DFT (PBEsol) run on fcc iron (Fm-3m, No. 225), Au_Fe, site fraction 1/27 (remark: doubtful) finished: ΔE_sub = 1.09 eV
PET-MAD-S 1.6 (machine-learned potential) run on CsCl-type CuPd, Hf_Cu, site fraction 1/16 finished: ΔE_sub = -2.44 eV
AM05 run on calcium orthostannate (Ca₂SnO₄) (Pbam, No. 55), Mn_Sn, site fraction 1/8 (remark: doubtful: it includes the strain energy of another functional's geometry) finished: ΔE_sub = 0.22 eV
PET-OMat-S (machine-learned potential) run on Al₃Ga₂InP₆ (P1, No. 1), Ge_Ga, site fraction 1/6 finished: ΔE_sub = 0.97 eV
DFT (r2SCAN) run on Pd₆Ba₂BAs (R-3m, No. 166), C_B, site fraction 1/4 finished: ΔE_sub = 1.53 eV
DFT (PBEsol) run on La2Zn3Al6 (P31m), Lu substituting for La, 1 in 6 finished: ΔE_sub = 0.71 eV
SevenNet-l3i5 (machine-learned potential) run on Al₃GaB₂P₆ (C2, No. 5), Te_P (next to 2 Al and 2 B), site fraction 1/18 finished: ΔE_sub = 0.92 eV
revTPSS run on AlGa₃P₃As (Pmm2, No. 25), Pb_Al, site fraction 1/4 (remark: doubtful: it includes the strain energy of another functional's geometry) finished: ΔE_sub = 2.58 eV
r²SCAN+SOC run on ordered NbAs₀.₅P₀.₅ (C2, No. 5), Si_P (site 2 of 2), site fraction 1/9 finished: ΔE_sub = 1.59 eV
PET-OMat-S (machine-learned potential) run on ordered ScAs₀.₅Sb₀.₅ (P6₃/mmc, No. 194), Sn_Sb, site fraction 1/8 finished: ΔE_sub = 1.04 eV
DFT (PBEsol) run on Mg2Cd3HgTe6 (P-4m2), Bi substituting for Mg, 1 in 8 (remark: doubtful) finished: ΔE_sub = 2.57 eV
PET-OMAD-S (machine-learned potential) run on Y₄SiGeTe₂ (P2/m, No. 10), Bi_Te (site 1 of 2), site fraction 1/8 finished: ΔE_sub = 1.65 eV
HSE06+D3(BJ) run on ReW₃SSe₇ (P1, No. 1), Mo_W (next to 2 S and 4 Se), site fraction 1/6 (remark: doubtful: the cells may differ in a second way, such as a distortion that only some of them made, so their differences needn't come from the stated change) finished: ΔE_sub = -0.50 eV
hybrid DFT (HSE06) run on InCaB₂O₆ (R-3, No. 148), C_B, site fraction 1/8 finished: ΔE_sub = -0.16 eV
hybrid DFT (HSE06) run on Co₂RhLa₆ (P-31m, No. 162), Y_La, site fraction 1/18 finished: ΔE_sub = 0.07 eV
SevenNet-l3i5 (machine-learned potential) run on cubic Laves phase Co₂Ta, Cr_Ta, site fraction 1/8 finished: ΔE_sub = 0.85 eV
hybrid DFT (HSE06) run on beta-mercury sulfide (F-43m, No. 216), Pb_Hg, site fraction 1/16 finished: ΔE_sub = -0.06 eV
hybrid DFT (HSE06) run on Sc7AlN8 (P2/m), C substituting for N (site 3 of 4), 1 in 16 (remark: doubtful: it includes the strain energy of another functional's geometry) finished: ΔE_sub = 4.53 eV
hybrid DFT (HSE06) run on MoWTi₂C₃ (P1, No. 1), Hf_Ti (site 2 of 2), site fraction 1/8 (remark: doubtful: it includes the strain energy of another functional's geometry) finished: ΔE_sub = 0.41 eV
TM run on V6RhGa (Pm-3), Fe substituting for Rh, 1 in 4 (remark: doubtful: it includes the strain energy of another functional's geometry) finished: ΔE_sub = 0.68 eV
DFT (PBEsol) run on NbRhAs2 (Pnma), Ni substituting for Rh, 1 in 8 finished: ΔE_sub = 0.26 eV
DFT (PBEsol) run on gamma-MoC (P-6m2), Pd substituting for Mo, 1 in 18 finished: ΔE_sub = 3.31 eV
DFT-LDA run on AlGa₅P₅As (P3m1, No. 156), Sn_P (site 1 of 5), site fraction 1/15 (remark: doubtful: it includes the strain energy of another functional's geometry) finished: ΔE_sub = 1.85 eV
hybrid DFT (HSE06) run on PbIn₂Cl₂Br₂ (P-1, No. 2), Sn_Pb, site fraction 1/5 (remark: doubtful: it includes the strain energy of another functional's geometry) finished: ΔE_sub = 0.65 eV
SevenNet-l3i5 (machine-learned potential) run on β-TaNO, Li_Ta, site fraction 1/8 finished: ΔE_sub = 6.14 eV
hybrid DFT (HSE06) run on Ga₂ZnRh₄Mg (P4/mmm, No. 123), Hg_Zn, site fraction 1/4 finished: ΔE_sub = 1.85 eV
DFT (r2SCAN) run on RhTa₂Ti₈ (P-1, No. 2), Mn_Ti (next to 1 Rh, 1 Ta and 9 Ti), site fraction 1/24 finished: ΔE_sub = 0.29 eV
DFT (PBEsol) run on Rh₂UGe₂ (Cmme, No. 67), As_Ge (5-fold site), site fraction 1/12 (remark: not the ground state) finished: ΔE_sub = -0.23 eV
PET-OMAD-S (machine-learned potential) run on Cu2CdGeSSe3 (P1), Hg substituting for Cd, 1 in 5 finished: ΔE_sub = 0.71 eV
DFT (PBEsol) run on Al₅Ni₄Ru (P4/mmm, No. 123), Cd_Al (site 3 of 3), site fraction 1/20 finished: ΔE_sub = 1.65 eV
r²SCAN+SOC run on Mg2TiIr5B2 (P4/mbm), Nb substituting for Ti, 1 in 4 (remark: doubtful: it includes the strain energy of another functional's geometry) finished: ΔE_sub = 1.04 eV
DFT (r2SCAN) run on Pd₃Ge₄ (R-3m, No. 166), Zn_Pd (next to 7 Ge and 1 Pd), site fraction 1/12 finished: ΔE_sub = 1.16 eV